Calculated properties

formula	symmetry	case	theory	remark	result
TiSn2S2Se4	Cm	I atom occupying a Se lattice site (site 1 of 4), substitution level 1/12	r²SCAN+D3(BJ)	-	ΔE_sub -0.3 eV
VPd6Cu5	C2/m	Ag atom occupying a Cu lattice site (site 3 of 3), substitution level 1/15	HSE06 hybrid DFT	doubtful: it relaxed to a cell whose proportions differ from the given one's by over 8%	electronic density of states near the Fermi level (within about 0.4 eV) 0.372 states/eV per atom
W2MoAl	Ama2	Nb substituting for Mo, 1 in 8	PET-OMat-S (machine-learned potential)	-	ΔE_sub 0.0 eV
FeAu4	I4/mmm	-	PET-OMat-S (machine-learned potential)	-	lowest zone-center optical phonon frequency (negative if imaginary) 41.68 cm-1
ZrSnS4	C2/m	2D sheet, 2-layer slab	r²SCAN+D3(BJ)	-	mean nearest-neighbor separation 2.543 Å; vertical height h between the lowest and highest atoms 8.966 Å; average layer-to-layer distance 5.935 Å
Ba2Al (10-10)	P-62m	15.2 Å thick	DFT-LDA	-	electronic density of states near the Fermi level (within about 0.2 eV) 1.141 states/eV per atom
MgPb4S4Se	Cm	-	HSE06 hybrid DFT	-	cell parameter a 7.165 Å; unit cell dimension b 12.41 Å; cell length c 17.26 Å
Hf2PdCu2	P4/mbm	-	SevenNet-l3i5 (machine-learned potential)	doubtful: it relaxed to a cell whose proportions differ from the given one's by over 8%	mean atomic volume 16 A^3/atom